formula & symmetry & system & method & remark & result \\
\hline
monoclinic Ti3Se2O4 & C2 & biaxial ε∥ = -3%, (001) plane & PET-OMat-S (machine-learned potential) & - & energy relative to the unstrained cell 5.558 meV/atom; mean in-plane stress, positive in tension -1.165 GPa \\
monoclinic Mg4Zn3O7 & Cm & ε_[001] = +3%, uniaxial & DFT-PBEsol & - & energy relative to the unstrained cell 7.341 meV/atom; uniaxial stress, positive in tension 8.560 GPa \\
CuPt-ordered InGaSb2 & R3m & -2% uniaxial strain along [11-20] & PET-OMat-S (machine-learned potential) & - & energy relative to the unstrained cell 2.313 meV/atom; uniaxial stress, positive in tension -1.101 GPa \\
tetragonal LaAlSi & I4_1md & biaxial ε∥ = +2.4%, (001) plane & SevenNet-0 (machine-learned potential) & - & energy relative to the unstrained cell 8.116 meV/atom; mean in-plane stress, positive in tension 2.257 GPa \\
cubic perovskite CsCaCl3 & Pm-3m & +3% biaxial strain in the (110) plane & r2SCAN+rVV10 & - & energy relative to the unstrained cell 8.905 meV/atom; mean in-plane stress, positive in tension 1.468 GPa \\
trigonal LaLuO3 & P3m1 & biaxial ε∥ = +2%, (0001) plane & MACE-MPA-0+D3(BJ) (machine-learned potential) & - & energy relative to the unstrained cell 8.306 meV/atom; mean in-plane stress, positive in tension 4.512 GPa \\
rutile GeO2 & P4_2/mnm & under +6.75% shear between [100] and [001] & DFT-PBEsol & - & energy relative to the unstrained cell 19.05 meV/atom; shear stress 9.492 GPa \\
tetragonal SiC & I-4m2 & biaxial ε∥ = +2%, (001) plane & DFT-r2SCAN & doubtful & energy relative to the unstrained cell 3.294 meV/atom \\
SnSi4Ge5 & R3m & +0.8% uniaxial strain along [0001] & GFN1-xTB (tight binding) & - & energy relative to the unstrained cell 0.545 meV/atom; uniaxial stress, positive in tension 0.874 GPa \\
trigonal Al4TeSe2S & P3m1 & biaxial ε∥ = -1.5%, (0001) plane & PBE+D2 & - & energy relative to the unstrained cell 4.232 meV/atom; mean in-plane stress, positive in tension -1.839 GPa \\
trigonal Mo2SSe2Te & P3m1 & biaxial ε∥ = +1.6%, (0001) plane & MACE-MPA-0+D3(BJ) (machine-learned potential) & - & energy relative to the unstrained cell 5.800 meV/atom; mean in-plane stress, positive in tension 2.726 GPa \\
orthorhombic FeS2 & - & biaxial ε∥ = -1%, (001) plane & PET-MAD-S 1.6 (machine-learned potential) & - & energy relative to the unstrained cell 3.126 meV/atom; mean in-plane stress, positive in tension -3.761 GPa \\
hexagonal TaNb2N3 & P-6m2 & biaxial ε∥ = +2.25%, (0001) plane & PET-OMat-S (machine-learned potential) & - & energy relative to the unstrained cell 23.80 meV/atom; mean in-plane stress, positive in tension 14.55 GPa \\
monoclinic MnFe2CoNi8 & C2/m & +2% uniaxial deformation along [100], cell otherwise fixed & MEAM (force field) & - & energy relative to the unstrained cell 4.117 meV/atom; uniaxial stress, positive in tension 5.699 GPa \\
tetragonal CdHgI4 & P-4m2 & (001) biaxial strain, ε∥ = -2.25%, ε⊥ = 0 & PBE+D3 & - & energy relative to the unstrained cell 4.914 meV/atom; mean in-plane stress, positive in tension -0.906 GPa \\
δ-TiN & - & biaxial ε∥ = +2%, (001) plane & PET-MAD-S 1.6 (machine-learned potential) & - & energy relative to the unstrained cell 13.48 meV/atom; mean in-plane stress, positive in tension 10.77 GPa \\